Computed values

| Crystal | Space group | Functional | Result |
|---|---|---|---|
| CaMg3Au4 | P4/mmm | DFT-r2SCAN | L* (CIELAB colour) 94; CIELAB a* (+ red, − green) -2; CIE 1976 b* coordinate 0.00; CIELAB chroma C* 2 |
| AuTeCl7 | #2 | DFT-HSE06 | calculated band gap E_g 2.62 eV |